Task: estimate the HSE06 with spin-orbit coupling where it matters, at 300 K result for chalcopyrite GaAlAs2 in I-42d.
Answer: HSE06 hole DOS mass 0.73 m₀

Q: What does HSE06 with spin-orbit coupling where it matters, at 300 K give for zinc-blende CdSe in F-43m?
A: The HSE06 hole DOS mass is 1.06 m₀.